Task: estimate the r²SCAN on HSE06 geometries result for a Nb_Hf-Sr_Hf pair in monoclinic hafnium(IV) oxide (charge 0, spin 1/2, about C1 symmetry, nucleus: Hf with 7 O at 2.03 to 2.22 Å, 3.08 Å from the atom with the most spin) (remark: this charge is never the stable one).
Answer: spin-up minus spin-down electron count in the atom's Voronoi cell -0.004 electrons

Task: estimate the r²SCAN on HSE06 geometries result for Mg on Si's site next to interstitial F in 4H-SiC [P63mc] (4H polytype, charge +1, spin 1, on the quasi-cubic site of Si, about Cs symmetry, nucleus: Si with 4 C at 1.85 to 1.89 Å, 1.85 Å from the atom with the most spin, mean of 2 alike, the higher in isotropic coupling's size of 2 such).
Answer: spin-up minus spin-down electron count in the atom's Voronoi cell -0.002 electrons

Task: estimate the r²SCAN on HSE06 geometries result for the point defect Fe_C in diamond (carbon) (charge +1, spin 1/2, about D2d symmetry, nucleus: C with 4 C at 1.51 to 1.55 Å, 2.54 Å from the atom with the most spin, mean of 4 alike).
Answer: spin-up minus spin-down electron count in the atom's Voronoi cell 0.018 electrons

Task: estimate the HSE06 result for a C_O-W_Hf pair in hafnium zirconate (HfZrO₄) [Pc] (polar orthorhombic phase, Hf and Zr in alternate (001) planes, charge +1, spin 1/2, on the O site with 2 Hf and 1 Zr at a mean 2.11 Å, about C1 symmetry, nucleus: W with 1 C at 1.85 Å and 6 O at 1.99 to 2.28 Å, part of the defect, 1.85 Å from the atom with the most spin) (remark: this charge is never the stable one).
Answer: spin-up minus spin-down electron count in the atom's Voronoi cell 0.195 electrons, N_s↑ − N_s↓ in the atom's PAW sphere 0.010 electrons, PAW-sphere p spin population of the atom 0.001 electrons, d-projected spin magnetization within the atom's PAW sphere 0.194 electrons and f-projected spin magnetization within the atom's PAW sphere 0.008 electrons

Q: What does HSE06 give for Ta on Zr's site next to Y on Zr's site in monoclinic ZrO2 [P21/c] (charge +1, spin 1/2, about C1 symmetry, nucleus: Ta with 7 O at 1.91 to 2.23 Å, part of the defect, 3.71 Å from the atom with the most spin)?
A: The spin-up minus spin-down electron count in the atom's Voronoi cell is -0.001 electrons, the N_s↑ − N_s↓ in the atom's PAW sphere is -0.001 electrons and the d-projected spin magnetization within the atom's PAW sphere is -0.001 electrons.

Q: What does r²SCAN on HSE06 geometries give for F on O's site next to a vacancy of O in HfSiO4 [I41/amd] (charge 0, spin 1/2, about Cs symmetry, nucleus: Hf with 1 F at 2.06 Å and 7 O at 2.07 to 2.29 Å, 4.36 Å from the atom with the most spin) (remark: this charge is never the stable one)?
A: The spin-up minus spin-down electron count in the atom's Voronoi cell is 0.006 electrons.

Task: estimate the DD-PBE0 on HSE06 geometries result for a Sb_Ge-Vac_Ge pair in germanium (Ge) (at the measured lattice, charge 0, spin 1/2, about Cs symmetry, nucleus: Ge with 4 Ge at 2.45 to 2.46 Å, 4.09 Å from the atom with the most spin, mean of 2 alike).
Answer: spin-up minus spin-down electron count in the atom's Voronoi cell 0.035 electrons

Task: estimate the HSE06 result for an Au_Si-Se_Si pair in elemental silicon (Si) (charge 0, spin 1/2, about Cs symmetry, nucleus: Si with 4 Si at 2.32 to 2.36 Å, 3.84 Å from the atom with the most spin, mean of 2 alike) (remark: sensitive to the k-mesh).
Answer: spin-up minus spin-down electron count in the atom's Voronoi cell 0.018 electrons, N_s↑ − N_s↓ in the atom's PAW sphere 0.002 electrons and PAW-sphere p spin population of the atom 0.007 electrons

Q: What does PBEsol on HSE06 geometries give for the point defect Rh_Si in β-trisilicon tetranitride (charge 0, spin 1/2, about Cs symmetry, nucleus: Si with 4 N at 1.71 to 1.75 Å, 2.96 Å from the atom with the most spin, mean of 2 alike)?
A: The spin-up minus spin-down electron count in the atom's Voronoi cell is 0.004 electrons.

Q: What does DD-PBE0 on HSE06 geometries give for a Cu_Zn-Li_Zn pair in zinc monoxide (ZnO) (charge -1, spin 1/2, about Cs symmetry, nucleus: Cu with 4 O at 1.86 to 2.02 Å, part of the defect and with the most spin)?
A: The spin-up minus spin-down electron count in the atom's Voronoi cell is 0.783 electrons.

Task: estimate the r²SCAN on HSE06 geometries result for the point defect Rh_Ti in tetragonal strontium titanium trioxide [I4/mcm] (charge 0, spin 1/2, about C1 symmetry, nucleus: Rh with 6 O at 1.93 to 2.01 Å, part of the defect and with the most spin) (remark: some of the distortion may be the host's own).
Answer: spin-up minus spin-down electron count in the atom's Voronoi cell 0.603 electrons

Q: What does PBEsol on HSE06 geometries give for the point defect Y_Ti in anatase titanium(IV) oxide (charge 0, spin 1/2, about C2v symmetry, nucleus: Y with 6 O at 2.12 to 2.33 Å, part of the defect, 2.33 Å from the atom with the most spin) (remark: a lower, rearranged state exists)?
A: The spin-up minus spin-down electron count in the atom's Voronoi cell is -0.001 electrons.